DFT results

According to CCSD(T)//PBE0-D3(BJ), the gas-phase reaction CH3CHNH → CH2CHNH + H (remark: not checked against measurements) has a reaction enthalpy at 298 K of 384.1 kJ/mol.